{"formula": "the reaction HBr* → Br* + H* on Si-terminated Mo3Si(110)", "xc": "r²SCAN+rVV10//rev-vdW-DF2", "remark": "the same calculation in rev-vdW-DF2 missed its lab check", "activation energy (E_a) relative to the adsorbed reactant state [eV]": 0.06, "transition-state level on the energy profile, with the gas-phase reactant as zero [eV]": -0.34}
{"formula": "SiClI_ad → SiI_ad + Cl_ad on δ-Ni2Si (100) (Ni-terminated, axes b < a < c)", "xc": "r²SCAN+rVV10//rev-vdW-DF2", "remark": "the same calculation in rev-vdW-DF2 missed its lab check; an adsorbate has partly split", "activation energy (E_a) relative to the adsorbed reactant state [eV]": 0.74}
{"formula": "C2H5(ads) → C2H4(ads) + H(ads) on RuAl(100) (Al termination, Al precoverage 9.3 nm⁻²)", "case": "1.07 nm² cell", "xc": "rev-vdW-DF2", "remark": "this method missed its lab check on clean surfaces' barriers", "activation energy (E_a) relative to the adsorbed reactant state [eV]": 1.55, "reverse E_a relative to isolated adsorbed products [eV]": 1.12, "transition-state destabilisation relative to the clean surface, both energies referenced to the gas (positive = less stable) [eV]": 0.45}
{"formula": "reaction Ru(C2H5)Cp(CO)* → Ru(C2H5)(CO)* + (Cp)* on Ru(10-11)", "xc": "rev-vdW-DF2", "remark": "this method missed its lab check; a bond is so stretched that an adsorbate may be little more than its pieces; the barrier may be far too high, as the path may not begin at the reactant's lowest pose; the path may not begin at the reactant's pose", "activation energy (E_a) relative to the adsorbed reactant state [eV]": 0.91}
{"formula": "H-transfer step from adsorbed HCOOH to the Mo(110) surface, HCOOH* → HCOO* + H*", "xc": "r²SCAN+rVV10//rev-vdW-DF2", "remark": "the same calculation in rev-vdW-DF2 missed its lab check", "activation energy (E_a) relative to the adsorbed reactant state [eV]": 0.62, "transition-state level on the energy profile, with the gas-phase reactant as zero [eV]": -1.32}
{"formula": "the reaction Al(CH3CH(CH2)CH3)2Cl* → Al(CH3CH(CH2)CH3)2* + Cl* on Al/Rh-terminated RhAl(110)", "xc": "rev-vdW-DF2", "remark": "this method missed its lab check; an adsorbate has partly split", "activation energy (E_a) relative to the adsorbed reactant state [eV]": 0.25}
{"formula": "surface step Mo(OH)(ads) → Mo(ads) + OH(ads) on tetragonal-phase MoSi2(112) with Si termination", "xc": "rev-vdW-DF2", "remark": "this method missed its lab check; the saddle is mainly another motion than the bond's breaking", "activation energy (E_a) relative to the adsorbed reactant state [eV]": 1.27}
{"formula": "Ti(CH3)F3* → TiF3* + CH3* step on the Al-terminated (110) facet of γ-TiAl", "xc": "rev-vdW-DF2", "remark": "this method missed its lab check", "activation energy (E_a) relative to the adsorbed reactant state [eV]": 0.98}
{"formula": "dissociation of SiHOC(CH3)(CHC(CH3)(O))* into acac* and SiH* on Ru/Si-terminated RuSi(110) (CsCl structure)", "case": "acac: acetylacetonate", "xc": "RPBE//rev-vdW-DF2", "remark": "close to its periodic image, so may depend on the cell's size", "activation energy (E_a) relative to the adsorbed reactant state [eV]": 1.04}
{"formula": "H-transfer step from adsorbed CH3CH2CH2CH3 to the Ni(111) surface, CH3CH2CH2CH3* → CH3CH2CH2CH2* + H*", "xc": "r²SCAN+rVV10//rev-vdW-DF2", "remark": "the same calculation in rev-vdW-DF2 missed its lab check", "activation energy (E_a) relative to the adsorbed reactant state [eV]": 0.86, "transition-state level on the energy profile, with the gas-phase reactant as zero [eV]": 0.28}
{"formula": "transfer of one hydrogen atom from adsorbed N(CH3)2 to the Mo/N-terminated β-Mo2N(001) surface to leave adsorbed CH3NCH2", "xc": "rev-vdW-DF2", "remark": "this method missed its lab check", "activation energy (E_a) relative to the adsorbed reactant state [eV]": 0.49}
{"formula": "the reaction OH* → H* + O* on Si-terminated NbSi2(10-12)", "xc": "optB88-vdW//rev-vdW-DF2", "remark": "the same calculation in rev-vdW-DF2 missed its lab check", "activation energy (E_a) relative to the adsorbed reactant state [eV]": 0.90}
{"formula": "loss of one H atom from adsorbed CHOH to the surface, forming HCO* and H*, on Si-terminated TaSi2(10-12)", "xc": "RPBE//rev-vdW-DF2", "remark": "the surface itself rearranges", "activation energy (E_a) relative to the adsorbed reactant state [eV]": 0.50}
{"formula": "H2O(ads) → OH(ads) + H(ads) on CoSi2(111) (Si termination, Si precoverage 16.1 nm⁻²)", "case": "1.12 nm² cell", "xc": "r²SCAN+rVV10//rev-vdW-DF2", "remark": "the same calculation in rev-vdW-DF2 missed its lab check on clean surfaces' barriers", "activation energy (E_a) relative to the adsorbed reactant state [eV]": 0.13, "reverse E_a relative to isolated adsorbed products [eV]": 1.68, "transition-state level on the energy profile, with the gas-phase reactant as zero [eV]": -0.06}
{"formula": "reaction Rh(acac)(cod)* → Rh(cod)* + acac* on Rh(111) precovered with 5.1 H per nm²", "case": "1.57 nm² cell, acac: acetylacetonate, cod: 1,5-cyclooctadiene", "xc": "r²SCAN+rVV10//rev-vdW-DF2", "remark": "the same calculation in rev-vdW-DF2 missed its lab check on clean surfaces' barriers; DFT didn't follow the whole path; an earlier saddle may be higher; the slab's lower magnetic state isn't used", "activation energy (E_a) relative to the adsorbed reactant state [eV]": 0.43, "transition-state level on the energy profile, with the gas-phase reactant as zero [eV]": -2.87}
{"formula": "loss of one H atom from adsorbed C2H2 to the surface, forming CHC* and H*, on Si-terminated Mo5Si3(110)", "xc": "RPBE//rev-vdW-DF2", "activation energy (E_a) relative to the adsorbed reactant state [eV]": 1.71, "transition-state level on the energy profile, with the gas-phase reactant as zero [eV]": -0.36}